DFT results

Crystal	Space group	Case	Method	Remark	Result
Sc2HfS4	Cmmm	-	SG4	-	electronic DOS in a window of about ±0.2 eV centered on the Fermi energy 0.398 states/eV per atom
Mo2SiGe3	Cm	-	r2SCAN meta-GGA	doubtful: the average over energy may be far from the value at the Fermi level itself, and can even change the other way	electronic DOS in a window of about ±0.2 eV centered on the Fermi energy 0.114 states/eV per atom
titanium molybdenum tungsten carbide (Ti4MoWC4)	Pm	-	r2SCAN meta-GGA	-	electronic DOS in a window of about ±0.2 eV centered on the Fermi energy 0.273 states/eV per atom
vanadium molybdenum chromium oxide (VMo2CrO6)	R3	at 6 GPa	DFT (PBEsol)	-	electronic DOS in a window of about ±0.2 eV centered on the Fermi energy 0.436 states/eV per atom
WNbSSe3	P3m1	+0.8% biaxial strain in the (0001) plane	HSE06+D3(BJ)	-	electronic DOS in a window of about ±0.2 eV centered on the Fermi energy 0.383 states/eV per atom; strain-induced change in total energy 1.734 meV per atom; avg. in-plane stress (+ = tension) 1.983 GPa
calcium yttrium carbide (CaYC4)	Cmmm	+2% uniaxial strain along [001]	HSE06 hybrid DFT	-	electronic DOS in a window of about ±0.2 eV centered on the Fermi energy 0.132 states/eV per atom; strain-induced change in total energy 2.439 meV per atom; longitudinal stress in uniaxial tension (+) or compression (−) 2.701 GPa
L12 Ir3Ti	Pm-3m	at 5 GPa	r2SCAN meta-GGA	-	electronic DOS in a window of about ±0.2 eV centered on the Fermi energy 0.631 states/eV per atom; average Fermi velocity 5.020 10⁵ m/s
intermetallic AuGa	P6_3/mmc	on the lattice of AuSn	r2SCAN meta-GGA	-	electronic DOS in a window of about ±0.2 eV centered on the Fermi energy 0.571 states/eV per atom; average Fermi velocity 7.206 10⁵ m/s; direction-averaged Drude plasma frequency 6.504 eV; ħω_p,ab 6.767 eV; Drude ħω_p (c-axis component) 5.944 eV; orientationally averaged ρλ figure of merit 10.53 10⁻¹⁶ Ω m²
intermetallic BaGa3Al4	P4/mmm	-	DFT-LDA	-	electronic DOS in a window of about ±0.2 eV centered on the Fermi energy 0.225 states/eV per atom
TaP (tantalum monophosphide)	Pnma	-	HSE06 hybrid DFT	-	electronic DOS in a window of about ±0.2 eV centered on the Fermi energy 0.257 states/eV per atom
zirconium ruthenium germanide (Zr2RuGe)	P2_1/m	on the lattice of Zr2CoGe	r2SCAN meta-GGA	-	electronic DOS in a window of about ±0.2 eV centered on the Fermi energy 0.631 states/eV per atom
intermetallic PdAg5	Cmmm	-	HSE06 hybrid DFT	-	electronic DOS in a window of about ±0.2 eV centered on the Fermi energy 0.208 states/eV per atom
intermetallic Co2PtAl3	P4/mmm	-	TPSS	-	electronic DOS in a window of about ±0.2 eV centered on the Fermi energy 0.307 states/eV per atom
intermetallic Ru2GaAl	P4/mmm	on the lattice of Co2GaAl	HSE06 hybrid DFT	-	electronic DOS in a window of about ±0.2 eV centered on the Fermi energy 0.556 states/eV per atom; average Fermi velocity 6.073 10⁵ m/s
intermetallic TiAgZnIn	P4mm	-	HSE06 hybrid DFT	-	electronic DOS in a window of about ±0.2 eV centered on the Fermi energy 0.382 states/eV per atom; average Fermi velocity 5.490 10⁵ m/s
Ti5Mo	Cmmm	-	WC	-	electronic DOS in a window of about ±0.2 eV centered on the Fermi energy 1.424 states/eV per atom
scandium gallium oxide (Sc6Ga2O)	Fm-3m	-	rSCAN	-	electronic DOS in a window of about ±0.2 eV centered on the Fermi energy 1.032 states/eV per atom
YTiNb2Ge2	P4mm	on the lattice of YScNb2Ge2	optB86b-vdW	-	electronic DOS in a window of about ±0.2 eV centered on the Fermi energy 0.883 states/eV per atom
intermetallic La2InGa3Al4	Amm2	-1.6% uniaxial strain along [001]	DFT (PBEsol)	-	electronic DOS in a window of about ±0.2 eV centered on the Fermi energy 0.524 states/eV per atom; strain-induced change in total energy 0.944 meV per atom; longitudinal stress in uniaxial tension (+) or compression (−) -1.060 GPa
CrAs2 (chromium diarsenide)	C2/m	+3% uniaxial strain along [001]	HSEsol	-	electronic DOS in a window of about ±0.2 eV centered on the Fermi energy 0.097 states/eV per atom; strain-induced change in total energy 11.26 meV per atom; longitudinal stress in uniaxial tension (+) or compression (−) 8.418 GPa
sodium ruthenium bromide (Na2RuBr6)	Fm-3m	-	DFT-LDA	-	electronic DOS in a window of about ±0.2 eV centered on the Fermi energy 0.556 states/eV per atom; spin polarization near EF -87.22 %; highest spin magnetic moment among all atomic sites 1.293 μB
intermetallic La2CoRh2Ni	C2/m	-	HSE06 hybrid DFT	-	electronic DOS in a window of about ±0.2 eV centered on the Fermi energy 0.534 states/eV per atom
tantalum molybdenum carbide (Ta2Mo2C3)	R3m	-	r2SCAN+rVV10	-	electronic DOS in a window of about ±0.2 eV centered on the Fermi energy 0.444 states/eV per atom
intermetallic Pt3Au2Cu	P-3m1	-	r2SCAN meta-GGA	-	electronic DOS in a window of about ±0.2 eV centered on the Fermi energy 0.495 states/eV per atom